ferroelectric Pca2_1 Hf0.5Zr0.5O2(001) film sandwiched between Ti-terminated TiN(111) electrodes under short-circuit conditions, 8 cation planes thick, ordered alloy, rock-salt TiN strained to fit the film, abrupt single-domain model, polarization counted from cubic fluorite, with 1/2 N added for each outermost cation at its top interface, polarized toward the top interface, planes counted from the interface that the polarization points away from by r2SCAN+rVV10 (remark: not checked against measurements) -> cation–anion polar displacement along the film normal in cation plane 2 0.25 Å, cation–anion polar displacement along the film normal in cation plane 3 0.26 Å, cation–anion polar displacement along the film normal in cation plane 4 0.26 Å, cation–anion polar displacement along the film normal in cation plane 5 0.26 Å, cation–anion polar displacement along the film normal in cation plane 6 0.25 Å, cation–anion polar displacement along the film normal in cation plane 7 0.22 Å
a shorted capacitor of polar (Pca21) Hf0.5Zr0.5O2 (001) between Mo(110) electrodes, 8 cation planes thick, ordered alloy, bcc Mo strained to fit the film, abrupt single-domain model, polarization counted from cubic fluorite, with 1/2 O removed for each outermost cation at its top interface, polarized toward the top interface, planes counted from the interface that the polarization points away from by r2SCAN+rVV10 (remark: not checked against measurements) -> cation–anion polar displacement along the film normal in cation plane 2 0.25 Å, cation–anion polar displacement along the film normal in cation plane 3 0.27 Å, cation–anion polar displacement along the film normal in cation plane 4 0.27 Å, cation–anion polar displacement along the film normal in cation plane 5 0.27 Å, cation–anion polar displacement along the film normal in cation plane 6 0.27 Å, cation–anion polar displacement along the film normal in cation plane 7 0.27 Å
(001)-oriented polar orthorhombic Hf0.5Zr0.5O2 (space group Pca2_1) between short-circuited (110)-oriented tungsten electrodes, 8 cation planes thick, ordered alloy, bcc W strained to fit the film, abrupt single-domain model, polarization counted from cubic fluorite, with La in place of all the outermost cations and 1/2 O removed for each outermost cation at its top interface, polarized toward the top interface, planes counted from the interface that the polarization points away from by r2SCAN+rVV10 (remark: not checked against measurements) -> cation–anion polar displacement along the film normal in cation plane 2 0.27 Å, cation–anion polar displacement along the film normal in cation plane 3 0.28 Å, cation–anion polar displacement along the film normal in cation plane 4 0.29 Å, cation–anion polar displacement along the film normal in cation plane 5 0.29 Å, cation–anion polar displacement along the film normal in cation plane 6 0.28 Å, cation–anion polar displacement along the film normal in cation plane 7 0.27 Å